Calculated properties

Within HISS, W on Ga's site with added F near the interface of amorphous HfO2 on amorphous InGaZnO4 (1.4 Å into the amorphous InGaZnO4 from interface 1) (remark: one site in one model; includes a wider rearrangement of the stack; not checked against measurements) is found to have a defect passivation energy, F2 molecule reference, mid-gap Fermi level of amorphous InGaZnO4 (negative = energy released) of -1.20 eV and a ΔE_pass for HF → passivated defect + 1/2 H2, E_F at midgap of a-InGaZnO4 (negative = exothermic) of 1.85 eV.